Calculated properties

Crystal & Space group & System & Theory & Remark & Result \\
\hline
inverse Heusler Mn$_{2}$CoSi & - & - & PBEsol+SOC & doubtful & magnetic moment per atom 0.7 μB per atom \\
LaRuGeSi & P21/m & - & SCAN & doubtful: it includes the strain energy of another functional's geometry & formation energy -0.9 eV/atom \\
NbSBr$_{2}$ & C2 & - & PBE0 & - & calculated energy band gap 2.4 eV \\
silver tetrathiophosphate & P$\bar{4}$3m & - & vdW-DF-cx & without LO-TO splitting & highest optical phonon frequency at Γ 460 1/cm \\
Sn9Si7 & P3m1 & +1.5% biaxial strain in the (0001) plane & GFN1-xTB (tight binding) & - & strain-induced change in total energy 2.615 meV atom⁻¹; direction-averaged in-plane stress σ$_{ip}$ (positive for tension) 1.142 GPa \\
lead cadmium beryllium sulfide Pb$_{2}$CdBeS$_{4}$ & P3m1 & - & LDA & - & m$_{h}$* (harmonic average over directions) 1.250 m₀ \\
SnSi6C3Ge4 & Cm & +1.5% uniaxial strain along [100] & MS-B86bl & - & mean density of states in a window of roughly ±0.4 eV centred on E$_{F}$ 0.178 states/eV per atom \\
Zn3Sn3Se2Te4 & C2/m & - & HSE & - & calculated energy band gap 0.0 eV \\
C$_{14}$H$_{12}$Br$_{4}$ & P$\bar{1}$ & at 0.5 GPa & rVV10 & - & calculated E$_{g}$^dir 2.381 eV \\
cadmium cobalt oxide CdCoO$_{2}$ & P4/mmm & - & rSCAN & - & magnetic moment per atom 0.8 μB per atom \\
hafnium niobium aluminum nitride Hf$_{2}$Nb$_{3}$AlN$_{6}$ & Amm2 & - & GGA-PBEsol & - & volume per atom 11 Å^3/atom \\
zirconium tungsten niobium carbide ZrWNbC$_{3}$ & P3m1 & - & GGA-PBEsol & - & mean density of states in a window of roughly ±0.2 eV centred on E$_{F}$ 0.349 states/eV per atom \\